DFT results

formula; system; theory; remark; QTAIM charge on the reacting Al atom at the transition state [e]; QTAIM charge on the reacting C atom at the transition state [e]; QTAIM charge on the reacting N atom at the transition state [e]; QTAIM charge on the reacting O atom at the transition state [e]
hydroxylated α-cristobalite SiO2(101) (single silanols, 4.9 OH/nm²); "reaction O-AlMeCl* + N2O → O-AlCl(OMe)* + N2 (oxidant's insertion; following O-H* + AlMe2Cl → O-AlMeCl* + CH4; the grafted Al is bonded to one O and one OH of the surface), 1.63 nm² cell"; r2SCAN+rVV10; charges from the smooth valence density; 2.44; -0.45; 0.02; -0.63